DFT results

formula, space group, system, method, remark, N 1s binding-energy shift from the defect-free crystal in the initial-state approximation (average of 2 atoms 1.9 Å from the defect center) [eV], N 1s binding energy shift relative to defect-free bulk in the initial-state approximation (single atom 2.4 Å from the defect centre) [eV], N 1s binding energy shift relative to defect-free bulk in the initial-state approximation (single atom 2.7 Å from the defect centre) [eV], N 1s binding energy shift relative to defect-free bulk in the initial-state approximation (single atom 3.1 Å from the defect centre) [eV], N 1s binding-energy shift from the defect-free crystal in the initial-state approximation (average of 2 atoms 3.5 Å from the defect center) [eV]
wurtzite GaN, P63mc, "interstitial Ag, charge +1", r²SCAN, such values missed their lab check, 0.73, 0.57, -0.32, 1.03, 0.51